Within DFT (PBEsol), trigonal AlFe$_{2}$ (space group No. 164) is found to have a MCA energy density (+ easy axis, − easy plane) of -0.845 MJ/m³, a local orbital moment on the most magnetic species of 0.040 μB, an isotropic Poisson ratio (VRH) of 0.292, a longitudinal wave velocity of the polycrystalline aggregate of 6.561 km s⁻¹, a v$_{t}$ (polycrystal) of 3.558 km s⁻¹ and a Debye temperature Θ$_{D}$ from the average sound velocity of 519.4 K.